DFT results

At the DD-r2SCAN level, Mg on Si's site next to Si on C's site in 4H-SiC (space group P63mc) (on the hexagonal site of Si and the quasi-cubic site of C, net spin 1 μB at charge +1 and 0 μB at charge 0, in a metastable form at charge 0) (remark: it has rearranged away from the named sites; one charge is never the lowest (negative U); such values missed their lab check) shows an emission FWHM at 0 K for electron capture in charge state +1 of 0.39 eV and an emission linewidth at 0 K for hole capture by the 0 charge state of 0.28 eV. According to harmonic transition-state theory on optB88-vdW//rev-vdW-DF2, SiI2_ads → SiI_ads + I_ads on silicon-terminated Mo5Si3(110) (remark: the same calculation in rev-vdW-DF2 missed its lab check on barriers) has a decadic logarithm of the forward rate coefficient in s⁻¹ at 200 °C of 9.0, a decadic logarithm of the forward rate coefficient in s⁻¹ at 300 °C of 9.6, a decadic logarithm of the forward rate coefficient in s⁻¹ at 400 °C of 10.0, a log10 of the site-normalized backward rate constant in s⁻¹ at unit coverages, 300 °C of 4.5 and a log10 of the reactive sticking probability at 300 °C of 0.0. At the HSE06 (partly with r2SCAN force constants) + T-matrix and Boltzmann transport level, Mg on Ga's site in α-Ga2O3 (space group R-3c) (charge +1, no free-carrier scattering, averaged over directions) (remark: the same calculation in r2SCAN missed its lab check on dopants that give free carriers; the defect's scattering is probably a little low) shows a concentration of defects at which the phonon thermal conductivity at 300 K falls by 10% of 6.5e+19 per cm³ and a concentration of defects at which the phonon thermal conductivity at 300 K falls by 50% of 9.9e+20 per cm³. According to r2SCAN+rVV10//rev-vdW-DF2, the reaction AlCpI2* → AlI2* + (Cp)* on Al-terminated NiAl(100) (remark: this method puts whole depositions too far uphill; an adsorbate's ring lies on the surface, and has nearly left its metal; an adsorbate has partly split) has a reaction energy E_rxn, non-interacting separate adsorbates of -0.60 eV.